Computed values

r²SCAN on r²SCAN+rVV10 geometries run on free-standing ZrO2 slab (parent phase: polar orthorhombic Pca21, orientation: (101), cation layers: 8), polar axis c, with 1 × (O²⁻ added on the positive face and O²⁻ taken off on the negative face) per 37 Å² cell (remark: not checked against measurements) finished: relative energy of the parent bulk polymorph, referenced to bulk monoclinic P21/c = 50.0 meV per cation, vacuum level offset ΔE_vac (positive polar face minus negative polar face) = 1.22 eV
LDA on r²SCAN+rVV10 geometries run on slab model of the tetragonal Hf0.5Zr0.5O2 (001) surface (P42/nmc, free-standing, 4 cation layers), indexed with a = 3.6 Å, b = 3.6 Å, c = 5.2 Å, alternating Hf/Zr layers, no adsorbates (remark: not checked against measurements) finished: relative energy of the parent bulk polymorph, referenced to bulk monoclinic P21/c = 84.5 meV per cation